{"formula": "PtZn7Ag", "sg": "Fmm2", "xc": "r²SCAN+D3(BJ)+SOC", "remark": "doubtful: it includes the strain energy of another functional's geometry", "mixing energy relative to PtZn8 and PtAg8 in the I4/mmm structure [meV atom⁻¹]": -16.71}
{"formula": "PtZn4Ag4", "sg": "Cm", "xc": "PET-OMat-S (machine-learned potential)", "remark": "doubtful: the cell and its end members may not have kept one structure", "mixing energy relative to PtZn8 and PtAg8 in the I4/mmm structure [meV atom⁻¹]": -52.48}